Computed values

Task: estimate the HSE06-D3(BJ)//r2SCAN+rVV10 with a CCSD(T) cluster correction result for the reaction O-H* + InMe3 → O-InMe2* + CH4 (first ligand exchange) on dried amorphous SiO2, with strained, exposed Si and 1.4 free OH per nm² (1.45 nm² cell) (remark: r2SCAN+rVV10 missed its lab check on barriers; one patch of a glass that a learned potential made).
Answer: energy of the activated complex with the isolated reactants taken as zero -0.26 eV and reverse energy barrier from the product state before desorption 1.65 eV

Q: What does r2SCAN on HSE06 geometries give for Mn<sub>La</sub> in hexagonal La<sub>2</sub>O<sub>3</sub> (charge +1, spin 3/2, about Cs symmetry, nucleus: O with 1 Mn at 1.76 Å and 3 La at 2.41 to 2.44 Å, 1.76 Å from the atom with the most spin) (remark: this charge is never the stable one; in a test radical the isotropic part was over 25% off the all-electron value)?
A: The ¹⁷O Fermi contact term is -3.09 MHz and the anisotropic ¹⁷O hyperfine coupling constant b (A∥ = a + 2b) is 5.83 MHz.